## GeC (Pnnm)
rSCAN results
calculated smallest direct gap: 1.382 eV

## VNbO4 (Pmma)
hybrid DFT (HSE06) results
net magnetic moment: 0.30 μB/atom

## HInO2 (Pmn2_1), (001) biaxial strain, ε = -1.2%
DFT (PBE) results
remark: doubtful
hole mass (harmonic mean over directions): 1.402 m_e

## delta-WN (P-6m2)
DFT (LDA) results
elastic constant C13: 299.3 GPa
elastic constant C33: 782.9 GPa
elastic constant C44: 138.0 GPa

## HfAgSn (P-62m)
DFT (r2SCAN) results
volume: 20.6 Å³/atom

## Hf3Mo3Sn2 (R32), (11-20) biaxial strain, ε = -1.2%
SevenNet-l3i5 (machine-learned potential) results
energy relative to the unstrained cell: 3.418 meV/atom
mean in-plane stress, positive in tension: -2.454 GPa

## ZrTiTe4 (P-3m1)
rev-vdW-DF2 results
volume: 28.2 Å³/atom

## SrHg (Pm-3m)
DFT (PBE) results
remark: without LO-TO splitting
highest zone-center phonon frequency: 81 cm-1

## WC-type vanadium nitride
DFT (r2SCAN) results
calculated band gap: 0.00 eV
experiment: VN (NaCl type, Fm-3m): band gap = 0 eV (a metal, no gap)

## LuTaO4 (lutetium tantalate) (P2/c)
DFT (r2SCAN) results
calculated band gap: 4.67 eV

## MgCdSn2O6 (R3), +1% biaxial strain in the (0001) plane
HSE06@PBE results
calculated band gap: 3.21 eV

## In3ScAl2N6 (P31m), [11-20] axis strained uniaxially by -2.4%
DFT (PBEsol) results
calculated band gap: 1.09 eV

## LiCaGa (P-6m2)
WC results
lowest optical phonon at the zone centre (negative if imaginary): 47.45 cm⁻¹

## rutile hafnium oxide, [100] axis strained uniaxially by -1%
CHGNet 0.3.0 (machine-learned potential) results
energy relative to the unstrained cell: 0.484 meV/atom
uniaxial stress, positive in tension: -1.196 GPa

## In3GaAlP5 (Imm2), shear strain of +5.4% between the [100] and [010] directions
LAK results
hole mass (harmonic mean over directions): 0.274 m_e

## NbC (niobium carbide) (P-6m2)
DFT (PBEsol) results
remark: without LO-TO splitting
highest zone-center phonon frequency: 518 cm-1
experiment: NbC (Fm-3m): zone-centre TO phonon = 17 THz (zone-centre optical mode, TO and LO not distinguished)

## Te4Se5 (P1), (100) biaxial strain, ε = -1.5%
HSEsol results
calculated band gap: 0.53 eV

## Al4SbPAs2 (Pm), [001] axis strained uniaxially by +1.5%
GFN1-xTB (tight binding) results
energy relative to the unstrained cell: 1.095 meV/atom
uniaxial stress, positive in tension: 1.061 GPa

## Ti3Mo5N8 (Pmm2)
PET-MAD-S 1.6 (machine-learned potential) results
volume: 9.9 Å³/atom

## HfZrO4 (Pc)
DFT (PBE) results
calculated smallest direct gap: 4.151 eV

## cubic silicon nitride
MACE-MPA-0 (machine-learned potential) results
energy relative to the P31c structure: 145.9 meV/atom

## Mg3PAs (Pmm2), (010) biaxial strain, ε = +1.5%
DFT (PBEsol) results
lattice constant a: 4.295 Å
lattice constant b: 4.300 Å
lattice constant c: 6.292 Å
density: 2.555 g/cm³
mean distance to the nearest neighbour: 2.625 Å
shortest distance from As to its first shell of neighbours: 2.645 Å

## LiZn (Cmmm)
DFT (PBE) results
calculated band gap: 0.00 eV

## ScNbMo2Fe2 (Imm2), -0.5% uniaxial strain along [010]
DFT (PBEsol) results
volume: 14.8 Å³/atom